Simulation summary

WC gives sulfur on the oxygen site (S_O) (4-fold site) in plumbic oxide (Pnma) (12.5% S) (remark: doubtful: the average over energy may be far from the value at the Fermi level itself, and can even change the other way) a DOS within ~0.4 eV of E_F of 0.170 states/eV per atom.